crystal & space group & system & theory & remark & surface energy σ [J/m²] & experiment \\
\hline
intermetallic K2Au3 & Immm, No. 71 & (1 0 0) surface, 4.8 Å slab & DFT (PBE) & doubtful: it includes the strain energy of another functional's geometry & 0.34 & - \\
intermetallic Ni3Al4 & C2/m, No. 12 & (0 0 1) surface, 13.7 Å slab & DFT (PBEsol) & doubtful: it includes the strain energy of another functional's geometry & 1.62 & - \\
intermetallic Fe3Ni2 & C2/m, No. 12 & (1 0 0) surface, 17.0 Å slab & DFT (PBEsol) & - & 2.48 & - \\
zinc-blende ScN & F-43m, No. 216 & (1 1 0) surface, 8.6 Å slab & DFT (PBEsol) & - & 1.67 & - \\
L12 LaPd3 & - & (1 1 1) surface, 4.8 Å slab & SevenNet-0 (machine-learned potential) & - & 0.94 & - \\
wurtzite InP & - & (10-10) surface, 10.7 Å slab & r2SCAN meta-GGA & - & 0.63 & InP (F-43m): surface energy 0.86 J/m² ((110) face, fracture surface energy) \\
WMoGe2Si2 & Amm2, No. 38 & (0 1 0) surface, 9.3 Å slab & PET-OMat-S (machine-learned potential) & - & 1.68 & - \\
hexagonal ZnTe & P6_3mc, No. 186 & (10-10) surface, 14.8 Å slab & DFT (PBE) & - & 0.21 & ZnTe (F-43m): surface energy 0.56 J/m² ((110) face, fracture energy, fracture experiments) \\